First-principles data

O vacancy with added 2 H near the interface of SiO2 on the polar faces of 4H-SiC, 0.9 Å deep in amorphous SiO2 measured from interface 1, SiO2 on the (0001) Si face of 4H-SiC | HISS (remark: one site in one model; one charge is only metastable; the same calculation in HSE06 missed its lab check) | defect level (+1/0) above EV of 4H-SiC -0.07 eV